α-cristobalite SiO2(101) surface with 4.9 single silanol groups/nm², reaction O-GaEt(OH)* + H2O → O-Ga(OH)2* + C2H6 (co-reactant's ligand exchange; following O-H* + GaEt3 → O-GaEt2* + C2H6 and then O-GaEt2* + H2O → O-GaEt(OH)* + C2H6; the grafted Ga is bonded to one O and one OH of the surface), simulation cell of area 1.63 nm² by RPBE//r2SCAN+rVV10 (remark: r2SCAN+rVV10 missed its lab check on barriers; a higher saddle may lie on the way) → activation energy from the adsorbed state 2.04 eV, transition-state energy relative to the separated reactants 1.37 eV, reverse reaction barrier, measured from an intermediate 1.99 eV
Ge(001) 2×1 surface without co-adsorbates, reaction AsH* → As* + H* (decomposition of an adsorbed fragment; the group's H moves to a surface Ge atom that is two bonds from its site) bridging the two atoms of one dimer (Ge and Ge), surface supercell of 2.56 nm² by rev-vdW-DF2//r2SCAN+rVV10 (remark: r2SCAN+rVV10 missed its lab check on barriers) → activation energy barrier (Ea) 1.02 eV, reverse barrier 0.53 eV
α-Al2O3(0001) bearing 15.3 bridging OH per nm² (hydroxylated), reaction O-Al(OMe)2* + H2O → O-Al(OH)(OMe)* + MeOH (co-reactant's ligand exchange; following O-H* + Al(OMe)3 → O-Al(OMe)2* + MeOH; the grafted Al is bonded to one O and two OH of the surface), simulation cell of area 1.37 nm² by HSE06-D3(BJ)//r2SCAN+rVV10 (remark: r2SCAN+rVV10 missed its lab check on barriers) → activation energy from the adsorbed state 0.40 eV, transition-state energy relative to the separated reactants -0.23 eV, ΔE‡_rev (adsorbed products → TS) 0.09 eV, overall barrier Eb (biggest climb from any state to a downstream state, up to and including desorption) 0.70 eV
Si(100)-(2×1), with one F on each dimer atom, etch step F(g) → F (on its neighbour Si), with the surface's Si-Si parted (the first reaction of F• near the C-Si back bond of (*Si)2CF2; once the site has reacted with 1 F2; C in place of the reacting Si atom), 1.18 nm² cell by HSE06-D3(BJ)//r2SCAN+rVV10 (remark: this method missed its lab check on barriers; a barrierless path may exist; a lower path may exist; another bond may react more easily; its electronic state is in doubt; semilocal DFT tends to lower or remove radicals' barriers; the etchant has already bound at the start; the path was followed in a higher electronic state; the saddle may be that of another motion) → activation barrier relative to the initial state 0.79 eV, transition-state energy relative to the separated reactants -2.25 eV
RuAl(110) bearing 4.0 F per nm² on the terrace, etch step *RuF3 + *F → RuF4(g) (the Ru is an adatom, and takes F from the terrace), cell area 1.00 nm² by r2SCAN+rVV10 (remark: not checked against measurements; r2SCAN+rVV10's magnetism here may be an artefact) → forward activation energy 1.11 eV
vitreous InGaZnO4, reaction In-O + H2S → In-SH + H-O of one molecule with one In-O bond, for a single typical 2.12 Å bond, target In 5-fold coordinated by O, leaving O 4-fold by In at 90°, 99° and 117° to the bond by r2SCAN on r2SCAN+rVV10 geometries (remark: barely checked against measurements; a learned potential made the glass; other bonds change too; probably about 0.2 eV too low, to judge by coupled cluster on molecules; the search is unsure in glasses with a metal; includes the molecule's move from another atom, where it may react more easily; the attacked bond doesn't fully break) → activation energy relative to the molecule's lowest-energy state next to the bond 0.55 eV
mixed-dimer (2×4) reconstruction of otherwise bare GaP(001), reaction AsH3(g) + CH3* → AsH2* + CH4(g) (exchange with a surface group; the molecule's H atom bonds to the surface group's C atom, and the rest of the molecule stays on the surface) at a surface Ga atom, co-adsorbed H on an adjacent P, slab supercell with 2.36 nm² surface area per side by ωB97M-V//r2SCAN+rVV10 (remark: not checked against measurements; the barrier may be largely the molecule's release from another site) → activation energy from the adsorbed state 2.01 eV, transition-state energy relative to the separated reactants 1.47 eV, ΔE‡_rev (adsorbed products) 2.24 eV
β-Si3N4(0001) terminated with 6.0 NH2 and 6.0 NH groups per nm², reaction Si-N-H* + BCl3 → Si-N-BCl2* + HCl (next cycle's ligand exchange; following N-H* + SiCl4 → N-SiCl3* + HCl and then N-SiCl3* + NH3 → N-SiCl2(NH2)* + HCl and then N-SiCl2(NH2)* + NH3 → N-SiCl(NH2)2* + HCl and then N-SiCl(NH2)2* + NH3 → N-Si(NH2)3* + HCl; the grafted Si is bonded to one NH of the surface), simulation cell of area 1.50 nm² by r2SCAN+rVV10 (remark: this method missed its lab check on barriers) → activation energy from the adsorbed state 0.96 eV, transition-state energy relative to the separated reactants -0.81 eV, ΔE‡_rev (adsorbed products → TS) 0.10 eV, overall barrier Eb (biggest climb from any state to a downstream state, up to and including desorption) 1.16 eV